K(110) on GaN(10−10) (wurtzite structure) by r2SCAN+rVV10 with HSE06 band edges -> electron Schottky barrier 0.72 eV
GaN channel with an a-P0.9Tb0.1O2.4 dielectric by r2SCAN with hybrid band edges (remark: a learned potential made the glass; this method failed a lab check: barrier for electrons; 4f levels left out) -> electron injection barrier 5.172 eV
Im-3m Nb (110) on F-43m AlP (110) by r2SCAN+rVV10 with HSE06 band edges (remark: this method failed a lab check: a barrier's change between two metals on one substrate) -> electron Schottky barrier 0.48 eV, hole Schottky barrier 1.78 eV
W on Cd2SeTe(110) by r2SCAN with HSE06 band edges (remark: this method failed a lab check: a barrier's change between two contacts on one III–V crystal; this method failed a lab check: a barrier's change between two nitrides or other such compounds on Si or Ge) -> electron Schottky barrier -0.60 eV, hole Schottky barrier 1.70 eV